With PBEsol, we obtain for the (100) face of HfCuSi2 (P4/nmm) (5.5 Å film) a N(E) within ~0.2 eV of EF of 0.565 states/eV per atom.